* hydroxylated monoclinic HfO2 (-111) facet with 2.3 terminal OH and 2.3 μ-OH groups per nm², surface Hf atom (bonded to H and 6 O; 1.6 Å below the adsorbate-free surface's top heavy atom; one of 2 alike) beside the adsorbed product of the step O-H* + SiH3(NSi2H6) → O-SiH3* + disilazane, surface coverage 0.76 nm⁻²: HSE06 ΔSCF on r2SCAN+rVV10 geometries (remark: its lab check passed, but had no case like this; its calibration, in a metal, may not carry over; the product may have lower forms; less sure for a transition metal in a compound) Hf 4f7/2 binding energy (referenced to the vacuum level of the adsorbate-free surface, calibrated to one measured line) 21.24 eV